Simulation summary

Task: estimate the PBEsol result for the (10-10) hcp iridium surface (space group P63/mmc) (11.8 Å thick layer).
Answer: work function Φ 5.6 eV
In the lab, Ir (Fm-3m) shows a work function of 5.27 eV (thermionic).

Task: estimate the LDA result for the (100) tetragonal PtNiAl2 surface (space group I4/mmm) (4.1 Å thick layer).
Answer: work function Φ 4.9 eV

Task: estimate the PBEsol result for a (010)-oriented slab of IrPt (slab thickness of about 8 Å).
Answer: work function Φ 5.7 eV

Q: What does PBEsol give for the (110) surface of tetragonal molybdenum monoarsenide (MoAs) (space group I41md) (5.9 Å thick layer)?
A: The work function Φ is 4.5 eV.

Task: estimate the RPBE result for the (100) monoclinic CuTe2I surface (space group P21/c) (7.9 Å thick layer).
Answer: work function Φ 4.6 eV

Task: estimate the LDA result for a two-dimensional (2D) nanosheet of monoclinic ZrSnS2Se2 (space group Pm) (1 layer thick) (remark: doubtful).
Answer: work function Φ 6.2 eV

Q: What does PBEsol give for the (100) orthorhombic WMoSi4 surface (space group Cmmm) (4.6 Å thick layer)?
A: The work function Φ is 4.4 eV.

Q: What does WC give for a (001)-oriented slab of chromium (Cr) (t ≈ 10 Å, outermost Cr atoms replaced with Mn) (remark: doubtful)?
A: The work function Φ is 4.1 eV.